First-principles data

crystal  space group  system  functional  remark  result
MgSc2Ga2  P4/mbm  (100) surface, 7.2 Å film  r²SCAN  doubtful: it includes the strain energy of another functional's geometry  surface energy 1.56 J/m²
SiC  P6<sub>3</sub>/mmc, no. 194  neutral silicon monovacancy, supercell of 48 atoms  optB88-vdW  doubtful  density of states within about 0.4 eV of the Fermi level 0.223 states/eV per atom